formula, symmetry, functional, result, lab value
hexagonal ordered Ta0.5Nb0.5C, "P63/mmc, #194", r2SCAN, density 11.09 g/cm^3; energy relative to competing phases -12 meV atom⁻¹; energy of cohesion 8.09 eV/atom; N(EF) 0.17 per eV per atom, -
tetragonal Mg3In2Sn3As8, "P-42m, #111", r2SCAN+rVV10, density 4.72 g/cm^3; energy relative to competing phases 51 meV atom⁻¹; energy of cohesion 3.19 eV/atom, -
hexagonal Mg2BN2F, "P-6m2, #187", r2SCAN+rVV10, density 2.27 g/cm^3; energy relative to competing phases 69 meV atom⁻¹; energy of cohesion 5.18 eV/atom, -
MgSc2HfTe6, C2/m, r2SCAN+rVV10, density 5.93 g/cm^3; energy relative to competing phases 36 meV atom⁻¹; energy of cohesion 4.38 eV/atom, -
orthorhombic Nb2N3, "Pnma, #62", LDA, density 7.85 g/cm^3; energy relative to competing phases -27 meV atom⁻¹; N(EF) 0.25 per eV per atom, -
monoclinic Co47RuSi23B, "Pm, #6", r2SCAN, density 7.78 g/cm^3; energy relative to competing phases 26 meV atom⁻¹; energy of cohesion 5.04 eV/atom; N(EF) 0.48 per eV per atom, -
FeVO4, Cmcm, r2SCAN+U, density 3.96 g/cm^3; energy relative to competing phases 4 meV atom⁻¹, FeVO4 (P-1): density 3.68 g/cm³
orthorhombic Zr3MoSi4O16, "Pmm2, #25", r2SCAN, density 4.72 g/cm^3; energy relative to competing phases 79 meV atom⁻¹; energy of cohesion 6.75 eV/atom, -